DFT results

GW (G0W0@r2SCAN) gives the neutral point defect Geᵢ in orthorhombic CaAg₂GeF₈ (Cmmm, no. 65) (cell size N_atoms = 24) (remark: doubtful) a theoretical widest gap near the Fermi level of 2.472 eV.